{"compound": "FeSb2O6", "system": "slab model of the (100) surface, approx. thickness 9 Å, S instead of the outermost O", "method": "r2SCAN", "computed band gap [eV]": 0.0}
{"compound": "NdTe3", "space_group": "Cmcm", "system": "sheet, 2 layers", "method": "rVV10", "computed band gap [eV]": 0.0}
{"compound": "(110)-oriented Pt4Ni4Ga surface", "space_group": "I4/mmm", "system": "11.1-Å-thick slab", "method": "LDA", "computed band gap [eV]": 0.0}
{"compound": "(110)-oriented ZrTi2Nb2N5 surface", "space_group": "I4mm", "system": "4.4-Å-thick slab", "method": "r2SCAN", "computed band gap [eV]": 0.0}
{"compound": "BaY3Ru", "space_group": "Pmma", "method": "r2SCAN", "computed band gap [eV]": 0.0}
{"compound": "(11-20)-oriented Ba2Pd6GeAs surface", "space_group": "R-3m", "system": "13.3-Å-thick slab", "method": "HSE06", "computed band gap [eV]": 0.0}
{"compound": "HfTi2Co2Li3", "space_group": "Ama2", "method": "r2SCAN", "computed band gap [eV]": 0.0}
{"compound": "A15 V3Pd", "space_group": "Pm-3n", "method": "HSE06", "computed band gap [eV]": 0.0, "observed": "band gap 0 eV (A15, a metal, no gap)"}
{"compound": "Mg2Sc2Co", "space_group": "I4/mmm", "method": "PBEsol+SOC", "computed band gap [eV]": 0.0}
{"compound": "(110)-oriented Ta2W2VC5 surface", "space_group": "I4/mmm", "system": "8.7-Å-thick slab", "method": "HISS", "computed band gap [eV]": 0.0}
{"compound": "Zn2BiSbN4", "space_group": "Pmn2_1", "method": "HSE06", "computed band gap [eV]": 1.6}
{"compound": "(101)-oriented Ta2VMo3 surface", "space_group": "P4/mmm", "system": "11.9-Å-thick slab", "method": "r2SCAN", "computed band gap [eV]": 0.0}
{"compound": "Al2B2P3Sb", "space_group": "R3m", "method": "HSE06", "computed band gap [eV]": 1.2}
{"compound": "ThCuAsO", "space_group": "P4/nmm", "method": "SG4", "computed band gap [eV]": 0.0}
{"compound": "(010)-oriented RhSbO4 surface", "space_group": "P2_1/c", "system": "4.6-Å-thick slab", "method": "PBEsol", "computed band gap [eV]": 0.6}
{"compound": "(100)-oriented Pb4CdTe5 surface", "space_group": "C2/m", "system": "11.6-Å-thick slab", "method": "HSE06", "computed band gap [eV]": 0.8}
{"compound": "(100)-oriented Co2PtNi3Al6 surface", "space_group": "P2/m", "system": "12.2-Å-thick slab", "method": "PBEsol+DMFT", "computed band gap [eV]": 0.0}
{"compound": "(100)-oriented BaRuIrAs2 surface", "space_group": "I-4m2", "system": "6.1-Å-thick slab", "method": "PBEsol+DMFT", "computed band gap [eV]": 0.0}
{"compound": "Y2AgSe", "space_group": "Cmcm", "method": "HSEsol", "computed band gap [eV]": 0.0}
{"compound": "NiCuAl", "space_group": "Cmcm", "system": "(010) surface, 17.6 Å film", "method": "HSE06", "computed band gap [eV]": 0.0}
{"compound": "ordered Zn0.2Cd0.8S", "space_group": "I-4", "method": "HSE06", "computed band gap [eV]": 2.3}
{"compound": "YAl3O6", "system": "slab model of the (100) surface, thickness ≈ 10 Å, indices referred to the ordered cell", "method": "HSE06", "computed band gap [eV]": 4.1}
{"compound": "U2Ir2In", "space_group": "P4/mbm", "method": "HSE06", "computed band gap [eV]": 0.0}
{"compound": "(11-20)-oriented AlSnS2 surface", "space_group": "R-3m", "system": "6.9-Å-thick slab", "method": "PBEsol", "computed band gap [eV]": 0.0}